With optB88-vdW, we obtain for Nb<sub>3</sub>Au<sub>2</sub> [#139] a density of electronic states g(E) within roughly 0.2 eV on either side of the Fermi level of 0.714 states/eV per atom.

Calculations on ordered Sn<sub>0.5</sub>Ge<sub>0.2</sub>Si<sub>0.3</sub> [#44] (biaxial ε<sub>∥</sub> = -0.8%, (100) plane) with DFT-r2SCAN yield a density of electronic states g(E) within roughly 0.2 eV on either side of the Fermi level of 0.078 states/eV per atom, a strain energy per atom of 1.247 meV per atom and an average in-plane normal stress (+ tensile, − compressive) of -0.924 GPa.

Calculations on MoRu [#221] with DFT-r2SCAN (remark: doubtful) yield a density of electronic states g(E) within roughly 0.2 eV on either side of the Fermi level of 1.176 states/eV per atom, a spin polarisation of the electronic states near the Fermi level of 28.38 % and a largest on-site spin moment of 0.662 μB.

With vdW-DF-C09, we obtain for Ti3Mg2 [R-3m] a density of electronic states g(E) within roughly 0.2 eV on either side of the Fermi level of 1.294 states/eV per atom, a spin polarisation of the electronic states near the Fermi level of -1.39 % and a largest on-site spin moment of 0.874 μB.